First-principles data

When Mn₃AuN in P4̄m2 is calculated with PBEsol, the optical reflectance for 589 nm light is 54.44 %, the real refractive index (589 nm) is 3.464, the real refractive index (193 nm) is 1.513 and the k (193 nm) is 2.296. When ZrSi2 in Cmcm (+2.25% uniaxial strain along [100]) is calculated with LDA, the optical reflectance for 589 nm light is 54.95 %, the real refractive index (589 nm) is 4.360, the k (589 nm) is 3.159, the real refractive index (193 nm) is 1.475 and the k (193 nm) is 2.987. In the lab, unstrained ZrSi2 (Cmcm) shows a refractive index of 3.544. We ran SCAN on MnAu₅ in Pmmn (ferromagnetically ordered) and found that its optical reflectance for 589 nm light is 54.79 %, its real refractive index (589 nm) is 1.631, its k (589 nm) is 2.740, its real refractive index (193 nm) is 1.486 and its k (193 nm) is 1.483. When LuAlTa₂O₈ in P2 is calculated with HSE06+BSE, the optical reflectance for 589 nm light is 14.03 % and the real refractive index (589 nm) is 2.198. We ran PBEsol on In₂Al₆Sb₅As₃ in P3m1 (biaxial ε∥ = -1.5%, (0001) plane) and found that its optical reflectance for 589 nm light is 39.66 %, its real refractive index (589 nm) is 4.359, its k (589 nm) is 0.420, its real refractive index (193 nm) is 0.929 and its k (193 nm) is 2.316. We ran PBEsol on In₄BN₄As in R3m (1 GPa) and found that its optical reflectance for 589 nm light is 38.04 %, its real refractive index (589 nm) is 2.824, its k (589 nm) is 1.900, its real refractive index (193 nm) is 1.611 and its k (193 nm) is 1.394. We ran r2SCAN on bcc Cr (biaxial ε∥ = -1%, (001) plane) and found that its optical reflectance for 589 nm light is 61.75 %, its real refractive index (589 nm) is 5.023 and its real refractive index (193 nm) is 0.511. Measurements on unstrained Cr (Im-3m) find a refractive index of 3.1 (at 630 nm). When Mg₄ZnCdO₆ in C2 is calculated with HSE06+BSE, the optical reflectance for 589 nm light is 10.65 % and the real refractive index (589 nm) is 1.969. When GeO in P4/nmm is calculated with HSE06+BSE, the optical reflectance for 589 nm light is 25.34 % and the real refractive index (589 nm) is 3.027. Experiment gives GeO (amorphous) a refractive index of 1.78. We ran PBE0 on SrPbHf₂O₆ in Pmma (Pmma configuration, 67% heteroatomic pairs) and found that its optical reflectance for 589 nm light is 12.70 %, its real refractive index (589 nm) is 2.107, its k (589 nm) is 0.000, its real refractive index (193 nm) is 3.043 and its k (193 nm) is 0.361. We ran r2SCAN on AlB2-type TiB₂ in P6/mmm and found that its optical reflectance for 589 nm light is 56.10 %, its k (589 nm) is 3.407, its real refractive index (193 nm) is 2.014 and its k (193 nm) is 1.893. When BaCuZn2 in R3m is calculated with r2SCAN, the optical reflectance for 589 nm light is 69.87 %, the real refractive index (589 nm) is 1.183, the k (589 nm) is 3.308, the real refractive index (193 nm) is 0.827 and the k (193 nm) is 1.508. We ran r2SCAN on Ti₅Mo₄Al in P4/mmm and found that its optical reflectance for 589 nm light is 52.11 %, its real refractive index (589 nm) is 3.153, its k (589 nm) is 3.014, its real refractive index (193 nm) is 1.051 and its k (193 nm) is 2.550. When W₃VMn₈ in P3m1 is calculated with PBEsol, the optical reflectance for 589 nm light is 61.54 %, the real refractive index (589 nm) is 3.510, the k (589 nm) is 4.020, the real refractive index (193 nm) is 1.000 and the k (193 nm) is 2.689. We ran r2SCAN on PbSn₂ZnTe₄ in Pmm2 (0.5 GPa) and found that its optical reflectance for 589 nm light is 53.64 %, its real refractive index (589 nm) is 4.620, its k (589 nm) is 2.877, its real refractive index (193 nm) is 1.259 and its k (193 nm) is 1.882. We ran optB86b-vdW on VMo₃ in Fm3̄m (7.5 GPa) and found that its optical reflectance for 589 nm light is 62.27 %, its real refractive index (589 nm) is 3.972, its k (589 nm) is 4.170, its real refractive index (193 nm) is 0.752 and its k (193 nm) is 3.166. We ran r2SCAN on Pd2Cu2Sn in C2/m and found that its optical reflectance for 589 nm light is 59.96 %, its real refractive index (589 nm) is 1.582, its k (589 nm) is 3.022, its real refractive index (193 nm) is 1.537 and its k (193 nm) is 1.719. When VTi2Si3C6 in P3m1 (+2% uniaxial strain along [11-20]) is calculated with PBEsol, the optical reflectance for 589 nm light is 42.72 %, the real refractive index (589 nm) is 4.265, the k (589 nm) is 1.436, the real refractive index (193 nm) is 1.957 and the k (193 nm) is 1.737. We ran PBEsol on Hf₆Bi₂P in P6̄2m and found that its optical reflectance for 589 nm light is 60.03 %, its k (589 nm) is 3.859, its real refractive index (193 nm) is 1.923 and its k (193 nm) is 2.332. When PtCu₃ in Pmm2 (under uniaxial strain of -2% in the [010] direction) is calculated with r2SCAN, the optical reflectance for 589 nm light is 62.90 %, the real refractive index (589 nm) is 2.475, the k (589 nm) is 3.822, the real refractive index (193 nm) is 1.323 and the k (193 nm) is 1.685. When ordered Cd₀.₈Zn₀.₂O in R3m (4 GPa) is calculated with HSE06, the optical reflectance for 589 nm light is 15.74 %, the real refractive index (589 nm) is 2.120, the k (589 nm) is 0.575, the real refractive index (193 nm) is 1.857 and the k (193 nm) is 0.505. We ran r2SCAN on AuPdNiGa in Pmmm and found that its optical reflectance for 589 nm light is 63.30 %, its real refractive index (589 nm) is 2.977, its k (589 nm) is 4.078 and its k (193 nm) is 1.842. We ran SCAN on Pb3HgTe4 in P4/mmm (at 8 GPa) and found that its optical reflectance for 589 nm light is 68.37 %, its k (589 nm) is 5.068, its real refractive index (193 nm) is 1.153 and its k (193 nm) is 1.500. We ran r2SCAN on MgHfTiAg in P4mm and found that its optical reflectance for 589 nm light is 59.12 %, its real refractive index (589 nm) is 3.073, its k (589 nm) is 3.671, its real refractive index (193 nm) is 1.070 and its k (193 nm) is 2.099.